crystal & space group & case & theory & result \\
\hline
orthorhombic Ta$_2$O$_5$ & Cmmm, No. 65 & N substitutional on O (site 2 of 3), dopant: N, 5% & PBE & total spin moment m$_s$ of the cell 1.001 Bohr magnetons; largest single-site spin moment (m$_{max}$) 0.456 Bohr magnetons \\
Zn2SSe & P63mc & (10-10) surface, 10.1 Å film & LDA & electron affinity χ 4.06 eV \\